Simulation summary

Within GGA-PBEsol, Pt₃Ti₃GeSi₂ [Imm2, orthorhombic] is found to have a reciprocal of the direction-averaged inverse hole effective mass of 0.719 m₀, a Voigt–Reuss–Hill shear modulus of 70.54 GPa, an E_VRH of 186.6 GPa, a Voigt-Reuss-Hill Poisson ratio ν_VRH of 0.323 and an isotropic aggregate V_P of 5.351 km s⁻¹.
Within r2SCAN+D3(BJ), SnAl₂Te [I4̄2d, tetragonal] is found to have a reciprocal of the direction-averaged inverse hole effective mass of 0.222 m₀.
CsHTe [P2₁/m, monoclinic] was studied in GGA-PBEsol, where its reciprocal of the direction-averaged inverse hole effective mass equals 0.671 m₀.
AgAlSiS4 [I-4] was studied in GGA-PBEsol, where its reciprocal of the direction-averaged inverse hole effective mass equals 1.334 m₀, its Voigt–Reuss–Hill shear modulus equals 19.76 GPa, its E_VRH equals 51.35 GPa, its elastic stiffness constant C11 equals 62.39 GPa and its elastic stiffness constant C12 equals 22.69 GPa.
CuK₅O₄ [C2/m, monoclinic] was studied in r²SCAN (remark: doubtful), where its reciprocal of the direction-averaged inverse hole effective mass equals 3.595 m₀.
Within PBEsol+SOC, Hg₃Se₂Te [C2, monoclinic] (remark: doubtful: the gap is so narrow that the bands may be inverted) is found to have a reciprocal of the direction-averaged inverse hole effective mass of 0.428 m₀.
Within r2SCAN+D3(BJ)-ATM, barium aluminum tantalate [Fm3̄m, cubic] (remark: doubtful) is found to have a reciprocal of the direction-averaged inverse hole effective mass of 1.225 m₀.
Within GGA-PBEsol, ZnCdMgSe₃ [P6₃mc, hexagonal] is found to have a reciprocal of the direction-averaged inverse hole effective mass of 0.314 m₀, a Voigt–Reuss–Hill shear modulus of 17.37 GPa, an E_VRH of 46.99 GPa, an elastic stiffness constant C11 of 76.75 GPa and an elastic stiffness constant C12 of 43.07 GPa.
ordered GaP₀.₈As₀.₂ [I4̄m2, tetragonal] was studied in GGA-PBEsol, where its reciprocal of the direction-averaged inverse hole effective mass equals 0.183 m₀, its Voigt–Reuss–Hill shear modulus equals 50.93 GPa, its E_VRH equals 126.5 GPa, its elastic stiffness constant C11 equals 158.6 GPa and its elastic stiffness constant C12 equals 28.63 GPa.
TlRbO [R3m, rhombohedral] was studied in LDA, where its reciprocal of the direction-averaged inverse hole effective mass equals 1.538 m₀, its Voigt–Reuss–Hill shear modulus equals 16.48 GPa, its E_VRH equals 42.64 GPa, its elastic stiffness constant C11 equals 58.89 GPa and its elastic stiffness constant C12 equals 25.95 GPa.
Within AM05, ordered CsTa₀.₅Nb₀.₅O₃ [Imm2, orthorhombic] is found to have a reciprocal of the direction-averaged inverse hole effective mass of 3.944 m₀.
gallium orthotantalate [C2/m, monoclinic] was studied in GGA-PBEsol (remark: doubtful), where its reciprocal of the direction-averaged inverse hole effective mass equals 2.696 m₀.